With r2SCAN on HSE06 geometries, we obtain for Cd on Ga's site next to Ge on Ga's site in wurtzite GaN in P63mc (charge +1, spin 1/2, about C1 symmetry, nucleus: N with 3 Ga at 1.90 to 1.93 Å and 1 Cd at 2.13 Å, 3.54 Å from the atom with the most spin) (remark: in a test radical the isotropic part was over 25% off the all-electron value) a ¹⁴N Fermi contact hyperfine constant of 3.88 MHz and a nitrogen-14 anisotropic hyperfine parameter (A∥ − a)/2 of 3.70 MHz.
With HSE06 hybrid DFT, we obtain for the Li<sub>Al</sub>–Mg<sub>Al</sub> complex in wurtzite aluminium nitride (charge -1, spin 1, about Cs symmetry, nucleus: N with 2 Al at 1.85 Å, 1 Mg at 2.02 Å and 1 Li at 2.15 Å, with the most spin) a ¹⁴N Fermi contact hyperfine constant of 9.44 MHz, a nitrogen-14 anisotropic hyperfine parameter (A∥ − a)/2 of 17.3 MHz, a ¹⁴N quadrupole coupling constant e²qQ/h of 5.95 MHz, an EFG asymmetry (V<sub>xx</sub> − V<sub>yy</sub>)/V<sub>zz</sub> of 0.14, a N↑ − N↓ in the atom's Voronoi cell of 0.765 electrons and a s-orbital spin population in the atom's PAW sphere of 0.017 electrons.
Calculations on a Co<sub>Si</sub> center in Si<sub>2</sub>N<sub>2</sub>O (disilicon dinitride oxide) in Cmc2<sub>1</sub>, no. 36 (charge -2, spin 3/2, about C1 symmetry, nucleus: N with 2 Si at 1.65 Å and 1 Co at 1.96 Å, 1.96 Å from the atom with the most spin, the higher in isotropic coupling's size of 2 such) with HSE06 hybrid DFT yield a ¹⁴N Fermi contact hyperfine constant of 5.08 MHz, a nitrogen-14 anisotropic hyperfine parameter (A∥ − a)/2 of 0.84 MHz, a ¹⁴N quadrupole coupling constant e²qQ/h of -1.26 MHz, an EFG asymmetry (V<sub>xx</sub> − V<sub>yy</sub>)/V<sub>zz</sub> of 0.87, a N↑ − N↓ in the atom's Voronoi cell of 0.055 electrons and a s-orbital spin population in the atom's PAW sphere of 0.005 electrons.
With r2SCAN on HSE06 geometries, we obtain for the Mg<sub>B</sub>–Si<sub>B</sub> complex in cubic boron nitride (charge +1, spin 1/2, about Cs symmetry, nucleus: N with 4 B at 1.56 to 1.57 Å, 2.31 Å from the atom with the most spin, mean of 2 alike) (remark: in a test radical the isotropic part was over 25% off the all-electron value) a ¹⁴N Fermi contact hyperfine constant of 6.27 MHz and a nitrogen-14 anisotropic hyperfine parameter (A∥ − a)/2 of 4.29 MHz.
With HSE06 hybrid DFT, we obtain for the Mg<sub>Si</sub>–Si<sub>N</sub> complex in beta-trisilicon tetranitride (charge 0, spin 1/2, on the N site with 3 Si at a mean 1.73 Å, about Cs symmetry, nucleus: N with 3 Si at 1.72 to 1.74 Å, 3.68 Å from the atom with the most spin, mean of 2 alike) a ¹⁴N Fermi contact hyperfine constant of 9.17 MHz, a nitrogen-14 anisotropic hyperfine parameter (A∥ − a)/2 of 1.09 MHz, a ¹⁴N quadrupole coupling constant e²qQ/h of -2.20 MHz, an EFG asymmetry (V<sub>xx</sub> − V<sub>yy</sub>)/V<sub>zz</sub> of 0.14, a N↑ − N↓ in the atom's Voronoi cell of 0.020 electrons and a s-orbital spin population in the atom's PAW sphere of 0.003 electrons.